Computed values

Mg2Si2Sr (space group I4/mmm, No. 139), on the lattice of BaMg2Si2; LDA; density of electronic states g(E) within roughly 0.2 eV on either side of the Fermi level 0.279 states/eV per atom
AlCa3N3 (space group P4/mmm, No. 123), +2% uniaxial strain along [001]; PBEsol; density of electronic states g(E) within roughly 0.2 eV on either side of the Fermi level 0.375 states/eV per atom; elastic strain energy 2.266 meV/atom; uniaxial tensile stress (negative in compression) 2.247 GPa